Calculated properties

Compound	Symmetry	Method	Theoretical bandgap energy [eV]
trigonal HfTeSe	P3m1	HSE06	0.30
trigonal NpAlBaO6	P312	HSE06	2.88
Li2NiMnTi2O8	C2/m	HSE06	2.72
tetragonal CuRh4Ni4	I4/mmm	r2SCAN	0.00